Calculated properties

formula	symmetry	case	functional	remark	result
zinc-blende AlP	F-43m	interstitial H, with the pure elements as reservoirs	r2SCAN with HSE06 band edges	not checked against measurements	formation energy (EF = Eg/2) 1.26 eV; equilibrium charge state for a mid-gap Fermi level 1 e
2H-MoSe2	P63/mmc	interstitial N, with the pure elements as reservoirs	r2SCAN+rVV10 with HSE06 band edges	a lower state may be missing; not checked against measurements	formation energy (EF = Eg/2) 2.48 eV; equilibrium charge state for a mid-gap Fermi level -1 e
monoclinic As2Se3	P21/c	Ge on As's site, on the 4e site with 3 Se neighbours at a mean 2.42 Å, with the pure elements as reservoirs	rev-vdW-DF2 with HSE06 band edges	not checked against measurements	formation energy (EF = Eg/2) 0.12 eV; equilibrium charge state for a mid-gap Fermi level -1 e
ZnTe	F-43m	Si on Te's site, with the pure elements as reservoirs	rev-vdW-DF2 with HSE06 band edges	not checked against measurements	formation energy (EF = Eg/2) 2.35 eV; equilibrium charge state for a mid-gap Fermi level -2 e
h-BN	P6₃/mmc, hexagonal	W replacing B (W_{B}), chemical potentials referenced to the elemental phases	rev-vdW-DF2 with HSE06 band edges	not converged with the cell's size; not checked against measurements	formation energy (EF = Eg/2) 7.79 eV; equilibrium charge state for a mid-gap Fermi level 1 e
YAl₃N₄	Cm, monoclinic	Ga replacing Al (Ga_{Al}), ordered compound, not a random alloy, Wyckoff site 2a, 4 × N at d_avg = 1.96 Å, Δμi = 0 for every element i (relative to the pure element)	rev-vdW-DF2 with HSE06 band edges	a lower state may be missing; not checked against measurements	formation energy (EF = Eg/2) 1.77 eV; equilibrium charge state for a mid-gap Fermi level 0.00 e
B20 RuSi	-	Br replacing Si (Br_{Si}), chemical potentials referenced to the elemental phases	HSE	an unsure finite-size correction; not checked against measurements	formation energy (EF = Eg/2) 5.73 eV; equilibrium charge state for a mid-gap Fermi level 1 e; defect formation energy of the +1 charge state for EF at the valence band edge 5.35 eV; defect formation energy of the 0 charge state for EF at the valence band edge 5.79 eV
rutile SnO₂	P4₂/mnm, tetragonal	Ta replacing Sn (Ta_{Sn}), chemical potentials referenced to the elemental phases	r2SCAN with HSE06 band edges	not checked against measurements	formation energy (EF = Eg/2) -5.28 eV; equilibrium charge state for a mid-gap Fermi level 1 e